compound	case	theory	result
α-cristobalite SiO2(101) slab terminated by 4.9 single Si–OH groups per nm² of surface	etch step (*O)3SiCl + HF(g) → (*O)3SiF + HCl(g) (HF replacing Cl), supercell cross-section 1.63 nm²	r2SCAN+rVV10	Si-F distance at the transition state (a bond that the reaction forms) 1.93 Å; Cl-H distance at the transition state (a bond that the reaction forms) 1.67 Å; fluorine–hydrogen separation in the transition state for the bond that breaks 1.05 angstrom; silicon–chlorine separation in the transition state for the bond that breaks 2.38 angstrom; ν_imag(TS) (lower bound) 247 cm^-1
(2×1) Si(100) with one hydrogen atom chemisorbed on each atom of the surface dimers	etch step (*Si)2(*SiH)SiF + HF(g) → (*Si)2SiF2 + *SiH2 (HF breaking the Si-Si dimer bond; biaxially strained by +2%), supercell cross-section 1.23 nm²	r2SCAN+rVV10	Si-F distance at the transition state (a bond that the reaction forms) 2.02 Å; Si-H distance at the transition state (a bond that the reaction forms) 2.03 Å; fluorine–hydrogen separation in the transition state for the bond that breaks 1.02 angstrom; scissile Si–Si bond length in the transition-state geometry 2.95 angstrom; ν_imag(TS) (lower bound) 351 cm^-1